Calculated properties

FeB-type ZrGe by HSE06 -> near-Fermi-level density of states (DOS, window half-width ≈ 0.4 eV) 0.235 states/eV per atom
ruthenium germanide Ru2Ge [Pnma, No. 62] by r²SCAN+D3(BJ) -> E_f -0.11 eV per atom
Ru-Cu-Al compound Ru2CuAl3 [Cmmm, No. 65] by PET-OMat-S (machine-learned potential) -> cell volume per atom 13.4 Å3/atom
AlSe [Fm-3m] by HSE06 -> near-Fermi-level density of states (DOS, window half-width ≈ 0.4 eV) 0.362 states/eV per atom
BaSrLa2N2O2 [R3m, No. 160], superlattice with 2/2 periodicity by HSE06 -> calculated band-gap energy 2.04 eV
zinc blende GeC [F-43m, No. 216] by PBEsol -> electron band mass 0.32 m₀
MgNb2C [R-3m] by r2SCAN -> crystallographic density Dx 5.752 g/cm3, avg. NN distance rNN 2.416 angstrom, a-axis length 3.135 angstrom, c lattice constant 22.60 angstrom, average bond length from Nb to its 3 closest atoms 2.178 angstrom
Fe-Co-Zn-Ga compound FeCo4ZnGa2 [P4/mmm, No. 123] by LDA -> magneto-crystalline anisotropy energy (MAE) per volume (positive values favour an easy axis) 0.059 MJ/m³, atomic orbital magnetic moment (most magnetic element) 0.051 Bohr magnetons, Poisson's ratio (Hill) 0.316, longitudinal wave speed cL in a polycrystal 6.111 km s⁻¹, isotropic aggregate VS 3.167 km s⁻¹, elastic Debye temperature θD 476.8 K
TiNi2SiGe [I4mm, No. 107], superlattice with 1/1 periodicity by HSE06 -> near-Fermi-level density of states (DOS, window half-width ≈ 0.4 eV) 0.491 states/eV per atom
copper nickel zinc germanide CuNiZn2Ge [P2/c, No. 13], superlattice with 2/2 periodicity by PBEsol -> near-Fermi-level density of states (DOS, window half-width ≈ 0.4 eV) 0.268 states/eV per atom, isotropic shear modulus μ (Hill approximation) 60.31 GPa, modulus of elasticity (Hill average) 155.9 GPa, Poisson's ratio (Hill) 0.293, longitudinal wave speed cL in a polycrystal 5.119 km s⁻¹, isotropic aggregate VS 2.771 km s⁻¹
RbAlP [C2/m] by PBEsol -> electron band mass 0.42 m₀
Sr-Mg-Co-Ga compound SrMgCoGa2 [P4/mmm, No. 123] by PBEsol -> cell volume per atom 20.2 Å3/atom
Rh-In compound RhIn2 [P4/mmm, No. 123] by r2SCAN -> a-axis length 4.599 angstrom, c lattice constant 3.007 angstrom, crystallographic density Dx 8.684 g/cm3, avg. NN distance rNN 2.747 angstrom, average bond length from Rh to its 10 closest atoms 2.799 angstrom
TiCl2I2 [Cmmm, No. 65] by rev-vdW-DF2 -> E_f -1.38 eV per atom
Ti2Ru3BiSb [R3m], 2 + 2 superlattice by BLYP (remark: doubtful: it includes the strain energy of another functional's geometry) -> E_f -0.21 eV per atom
Pt-Al compound Pt2Al3 [P-3m1, No. 164] by PBEsol -> calculated band-gap energy 0.00 eV
Sc-Ru-Fe-Co compound Sc6Ru4FeCo [Pmma, No. 51], superlattice with 2/2 periodicity by PBEsol -> magnetization M 0.13 Bohr magnetons per atom
V-Ru compound V5Ru [Cmmm, No. 65] by PBEsol -> bulk modulus B0 228 GPa
YPtSiGe [Amm2], 1 + 1 superlattice by OFR2 (remark: doubtful: it includes the strain energy of another functional's geometry) -> E_f -0.91 eV per atom
Cr-Ir-Co-Ni compound Cr2Ir2CoNi [Pm, No. 6], superlattice with 1/1 periodicity by LDA -> calculated band-gap energy 0.00 eV
Ni2Pd2Si [Cmmm], 1 + 1 superlattice by SOGGA -> near-Fermi-level density of states (DOS, window half-width ≈ 0.4 eV) 0.771 states/eV per atom
EuLiTeF [P4/nmm, No. 129] by PBEsol+U -> magnetization M 1.75 Bohr magnetons per atom
CrFeIrPt [Pmm2], 1 + 1 superlattice by MACE-MPA-0 (machine-learned potential) (remark: not the ground state) -> E_f -0.17 eV per atom
titanium niobium tungsten carbide TiNbW2C3 [Cm, No. 8], superlattice with 1/1 periodicity by r2SCAN -> average bond length from Ti to its 5 closest atoms 2.156 angstrom, average bond length from Nb to its 5 closest atoms 2.205 angstrom